- ordered Ga<sub>0.5</sub>Al<sub>0.5</sub>Sb in #115: vdW-DF-cx (remark: doubtful: it includes the strain energy of another functional's geometry) energy relative to the Cm phase -6.93 meV atom⁻¹
- 2H-silicon carbide in #186: MS2 (remark: doubtful: it includes the strain energy of another functional's geometry) energy relative to the Cm phase -928.0 meV atom⁻¹
- SiSn in F-43m: DFT (LDA) (remark: doubtful: it includes the strain energy of another functional's geometry) energy relative to the Cm phase 31.40 meV atom⁻¹
- cadmium metastannate (CdSnO<sub>3</sub>) in #62: PBE+D3(BJ) (remark: doubtful: it includes the strain energy of another functional's geometry) energy relative to the Cm phase -85.99 meV atom⁻¹
- MgZnO2 in R-3m: DFT-r2SCAN energy relative to the Cm phase -1.74 meV atom⁻¹
- PZT 50/50 (Pb<sub>2</sub>ZrTiO<sub>6</sub>) in #160: BLYP energy relative to the Cm phase 13.47 meV atom⁻¹
- Ag3In in P-6m2: DFT-PBEsol energy relative to the Cm phase 34.35 meV atom⁻¹
- ordered Ga<sub>0.5</sub>Al<sub>0.5</sub>As in #156: DFT (LDA) energy relative to the Cm phase 0.35 meV atom⁻¹
- zinc sulphide (ZnS) in #194: MACE-MPA-0 (machine-learned potential) energy relative to the Cm phase 319.0 meV atom⁻¹
- 2H-Si<sub>0.5</sub>Ge<sub>0.5</sub>: PET-MAD-S 1.6 (machine-learned potential) energy relative to the Cm phase 25.21 meV atom⁻¹
- VNbO4 in Cmmm: DFT-r2SCAN (remark: doubtful: it includes the strain energy of another functional's geometry) energy relative to the Cm phase -9.89 meV atom⁻¹
- LN-type zinc metastannate: MACE-MPA-0 (machine-learned potential) energy relative to the Cm phase -141.8 meV atom⁻¹
- GaAlN2 in P3m1: DFT (LDA) (remark: doubtful: it includes the strain energy of another functional's geometry) energy relative to the Cm phase 2.34 meV atom⁻¹
- ordered In<sub>0.5</sub>Al<sub>0.5</sub>Sb in #115: PET-MAD-S 1.6 (machine-learned potential) energy relative to the Cm phase -236.8 meV atom⁻¹
- TlSe-type InGaSe2 in I4/mcm: SevenNet-l3i5 (machine-learned potential) (remark: doubtful: it includes the strain energy of another functional's geometry) energy relative to the Cm phase 23.02 meV atom⁻¹
- intermetallic CuZr in #63: EAM (force field) energy relative to the Cm phase 0.00 meV atom⁻¹
- CuAu-I ordered In<sub>0.5</sub>Ga<sub>0.5</sub>As in #115: PBE+D3(BJ) (remark: doubtful: it includes the strain energy of another functional's geometry) energy relative to the Cm phase -6.22 meV atom⁻¹
- Ta2O5 in Cmmm: LAK (remark: doubtful: it includes the strain energy of another functional's geometry) energy relative to the Cm phase -68.63 meV atom⁻¹
- ordered CdSe<sub>0.25</sub>Te<sub>0.75</sub> in #25: DFT-r2SCAN energy relative to the Cm phase -5.45 meV atom⁻¹
- ordered In<sub>0.5</sub>Al<sub>0.5</sub>N in #33: PBEsol+D3(BJ) (remark: doubtful: it includes the strain energy of another functional's geometry) energy relative to the Cm phase -84.71 meV atom⁻¹
- ordered InP<sub>0.5</sub>As<sub>0.5</sub> in #115: PBE+D3(BJ) energy relative to the Cm phase 1.61 meV atom⁻¹
- MgZn<sub>2</sub>O<sub>3</sub> (magnesium zinc oxide) in #44: rigid-ion Morse (force field) energy relative to the Cm phase -0.56 meV atom⁻¹
- ordered Sn<sub>0.5</sub>Ge<sub>0.5</sub> in #216: DFT-r2SCAN energy relative to the Cm phase -64.28 meV atom⁻¹
- LiAgF<sub>2</sub> (lithium silver fluoride) in #194: DFT-PBEsol energy relative to the Cm phase -33.93 meV atom⁻¹
- CdMnS<sub>2</sub> (cadmium manganese sulfide) in #156: PET-OMat-S (machine-learned potential) (remark: not the ground state) energy relative to the Cm phase 11.71 meV atom⁻¹
- BAlN<sub>2</sub> in #115: rSCAN energy relative to the Cm phase 7.86 meV atom⁻¹
- intermetallic ZnAl in #221: DFT (LDA) (remark: doubtful: it includes the strain energy of another functional's geometry) energy relative to the Cm phase 103.1 meV atom⁻¹
- ordered Mg<sub>0.5</sub>Cd<sub>0.5</sub>Te in #115: SevenNet-l3i5 (machine-learned potential) energy relative to the Cm phase -2.08 meV atom⁻¹
- ordered Ga<sub>0.5</sub>Al<sub>0.5</sub> in #221: rSCAN (remark: doubtful: it includes the strain energy of another functional's geometry) energy relative to the Cm phase 76.66 meV atom⁻¹
- PbSnS<sub>2</sub> (lead tin sulfide) in #166: DFT (LDA) (remark: doubtful: it includes the strain energy of another functional's geometry) energy relative to the Cm phase 0.10 meV atom⁻¹
- B2 cobalt aluminide in #221: DFT-PBE (remark: doubtful: it includes the strain energy of another functional's geometry) energy relative to the Cm phase -229.8 meV atom⁻¹
- Cd2SeTe in P-4m2: bond-order (force field) energy relative to the Cm phase -2.90 meV atom⁻¹